Computed values

1. K₄HfCO₆ (No. 44): r2SCAN conduction-band effective mass 0.57 m₀
2. goethite (HFeO2) (Pnma), spins ferromagnetic: r2SCAN+rVV10 net magnetization 1.25 μB per atom